Calculated properties

crystal; system; theory; remark; result
H-capped Si(110) surface, one H per top-layer Si atom; reaction Si-H* + SiMe3(NMe2) → Si-SiMe3* + HNMe2 (ligand exchange on a hydrogen-ended surface), in-plane supercell area 1.25 nm²; ωB97M-V//r2SCAN+rVV10; not checked against measurements; "adsorption energy prior to reaction, negative for binding -0.50 eV; energy of reaction between isolated reactants and isolated products 0.37 eV; E_rxn with the gaseous product still adsorbed, relative to the separated reactants 0.01 eV; E_des of the gaseous product 0.36 eV"
α-cristobalite SiO₂(101) surface with a coverage of 4.9 F/nm²; etch step (*O)3SiF + CH3F(g) → (*O)2SiF2 + *OCH3 (CH3F breaking the Si-O back bond), A_cell = 1.63 nm²; RPBE//r2SCAN+rVV10; not checked against measurements; "pre-reaction adsorption energy (negative = favorable) 0.10 eV; E(product) − E(separated reactants) 0.98 eV"